We ran HSE06 on WMoPt2 in Pmmm (remark: without LO-TO splitting) and found that its highest zone-center phonon is 211 cm⁻¹. When Mg3ZnSn2O8 in R-3m is calculated with r2SCAN (remark: without LO-TO splitting), the highest zone-center phonon is 721 cm⁻¹.